DFT results

We ran HSE06 on r2SCAN geometries on a Zn atom (bonded to 5 O; 3.57 Å from the defect) at interstitial H (charge -1; as H on metal; nearest metals Zn at 1.6 Å, Zn at 1.7 Å, In at 3.1 Å, In at 3.4 Å and Zn at 3.4 Å) in amorphous In-Ga-Zn oxide (In:Ga:Zn = 5:1:6) (remark: such values missed their lab check; a learned potential made the glass; usually not the lowest form at this charge; includes a lasting rearrangement of the glass) and found that its ⁶⁷Zn quadrupolar coupling constant C_Q is -24.9 MHz.
When the Si_Mo–Cl_Mo defect pair in molybdenum (#229) (108 sites, pair separation 3.58 Å, site-to-site distance 3.15 Å, zero shared host neighbours) is calculated with PBEsol on rescaled r2SCAN geometries (remark: the same calculation in r2SCAN missed its lab check on indium's pairs in Cu and Ag; may not be converged with the k-mesh), the binding energy (positive for attraction) is -0.062 eV.
We ran DFT (r2SCAN) on one additional O atom incorporated in an amorphous TiB2 matrix (in one cell, at the highest saddle of the easiest endless path, with nearby atoms B 1.75, Ti 2.00, Ti 2.02, Ti 2.02 Å away) (remark: a learned potential made the glass) and found that its Bader atomic charge q(O) is -1.31 e, its approximate partial atomic volume of oxygen is 6.5 Å^3 and its maximum atomic displacement in the host (occurring for B) is 0.25 Å.
We ran r2SCAN on HSE06 geometries on a complex of Si incorporated on the Y sublattice and an O vacancy in bixbyite yttrium(III) oxide (charge +2, spin 1/2, on the Y site with 6 O at a mean 2.28 Å, about C1 symmetry, nucleus: Y with 5 O at 2.19 to 2.46 Å, with the most spin) (remark: hardly checked against measurements for such a metal; the orbital term is left out, and may be large; the isotropic part lacks core polarization) and found that its ⁸⁹Y isotropic hyperfine coupling constant is -88.3 MHz and its Y-89 axial HFCC b (A∥ = a_iso + 2b) is -6.69 MHz.
When a Ga atom (bonded to 4 O at 1.86 to 1.92 Å) in Ga2O3 in the amorphous phase (quenched structure 7, no defects) is calculated with DFT (r2SCAN) (remark: such values missed their lab check; a learned potential made the glass), the ⁷¹Ga quadrupolar coupling constant C_Q is 13.9 MHz and the η (EFG) is 0.53.
We ran RPBE + harmonic transition-state theory on rescaled r2SCAN geometries and vibrations on S(i) diffusion in ruthenium metal (#194) (slowest direction, parallel to [001]) (remark: not checked against measurements; the small cell strains the interstitial, raising its energy; the small cell strains the saddle, raising its energy; most of the impurity would be trapped at vacancies, so a measured diffusivity would be lower) and found that its common logarithm of the diffusion constant in m² s⁻¹ at 100 °C is -20.3, its common logarithm of the diffusion constant in m² s⁻¹ at 400 °C is -14.1, its common logarithm of the diffusion constant in m² s⁻¹ at 800 °C is -11.2, its diffusion E_a (local Arrhenius slope, 400 °C) is 1.02 eV and its log₁₀[D₀/(m² s⁻¹)] at 400 °C is -6.4.
We ran r2SCAN ΔSCF on r2SCAN+rVV10 geometries on a Sn atom (in C6H18N3Sn; bonded to 3 N, and to Ge of the surface) of the adsorbed product of the step Ge-H* + Sn(NMe2)4 → Ge-Sn(NMe2)3* + HNMe2 on Ge(100)-(2×1), with one H on each dimer atom (coverage 0.78 per nm²) (remark: not checked against measurements; the product may have lower forms) and found that its Sn 3d5/2 CLS relative to Sn with 4 N neighbors in gaseous Sn(N(CH3)2)4 is -1.35 eV, its initial-state part of the Sn 3d5/2 shift (relative to Sn bonded to 4 N in gaseous Sn(NMe2)4) is 0.33 eV and its final-state (screening) part of the Sn 3d5/2 shift (relative to Sn bonded to 4 N in gaseous Sn(NMe2)4) is -1.68 eV.
We ran HSE06 on r2SCAN+rVV10 geometries on wurtzite AlN with Mg on 16.7% of the cation sites and Hf on 16.7% of the cation sites ((0001) film at +1% biaxial strain, one quasi-random Al32Mg8Hf8N48 cell, uniform polarization reversal through the layered hexagonal structure) and found that its calculated band-gap energy (at the transition state) is 1.94 eV.